Computed values

At the PBEsol level, tetragonal Cd4SSe2Te in #121 shows a lowest optical phonon at the zone centre (negative if imaginary) of 40.32 cm⁻¹. At the EAM (force field) level, monoclinic Co2Pt4Ni3 in #12 shows a lowest optical phonon at the zone centre (negative if imaginary) of 61.88 cm⁻¹.